amorphous SiO2 with 4.1 OH per nm², band of the Hf-O stretch of OH bonded to Hf (the lower in wavenumber of 2 such; one mode per cell) at the reacting site before the step O-H* + O-Hf(OH)3* → (O)2Hf(OH)2* + H2O (earlier: HfCl4 binds at O-H and loses Cl as HCl, then H2O replaces the grafted group's Cl with OH, releasing HCl (three times)), 1.5 nm² cell by DFT-PBEsol (remark: not checked against measurements; one small patch, and a learned potential made the glass; rough, from few k-points) -> per-cell infrared absorption intensity summed over x and y in the surface plane 53 km/mol